Computed values

At the HSE06 level, Cd3In2GaP3Se3 [Cm] (+1.6% biaxial strain in the (010) plane) (remark: without LO-TO splitting) shows a highest-frequency Γ mode without LO–TO splitting of 341 cm⁻¹.